Simulation summary

Eu-doped polar orthorhombic ZrO₂ (Pca2₁) with Eu on 6.25% of cation sites and charge-compensating vacancies on 1.56% of O sites, no applied stress, one SQS realization with cell contents Zr₃₀Eu₂O₆₃ by GGA-PBEsol → average clamped static dielectric constant 28.1, static dielectric constant for E ∥ a (long axis), clamped cell 22.6, b-axis static k value at fixed strain 29.0, static dielectric tensor component ε33 at fixed strain, with 3 along the polar axis c 32.8
Si₂Cl₆ on PF₃-covered, Si-terminated CoSi₂(111) (PF₃ coverage 1.8 nm⁻²), A = 1.12 nm² by rev-vdW-DF2 (remark: this method missed its lab check on clean surfaces) → ΔE_ads (negative for stable adsorption) -0.61 eV, adsorption energy difference from the bare surface (positive if weaker) -0.12 eV